Calculated properties

* CrMnSi$_2$ (Pmn2$_1$, #31): PET-OMat-S (machine-learned potential) bulk modulus 163 GPa
* Al4Se3Te3 (P2/m), -1% biaxial strain in the (001) plane: LDA density of states within about 0.2 eV of the Fermi level 0.178 states/eV per atom
* MgTe (P6$_3$mc, #186): PET-MAD-S 1.6 (machine-learned potential) lowest optical phonon at the zone centre (negative if imaginary) 32.14 cm⁻¹
* Li$_2$MnV$_3$O$_8$ (R3m, #160), lattice fixed to that of Li$_2$MnNb$_3$O$_8$: r²SCAN net moment 0.57 μB/atom
* defect chalcopyrite ZnGa$_2$S$_4$: WC calculated smallest direct gap 2.266 eV
* AgCuGa$_2$Se$_4$ (I$\bar{4}$, #82), biaxially strained by -2% in the (001) plane: SevenNet-l3i5 (machine-learned potential) energy relative to the unstrained cell 3.425 meV/atom, mean in-plane stress, positive in tension -1.147 GPa
* SiGa (I$\bar{4}$m2, #119): PET-OMat-S (machine-learned potential) volume 17.2 Å³/atom
* Ba$_2$SnZrO$_6$ (P4/mmm, #123): r²SCAN (remark: doubtful) hole mass (harmonic mean over directions) 1.393 m_e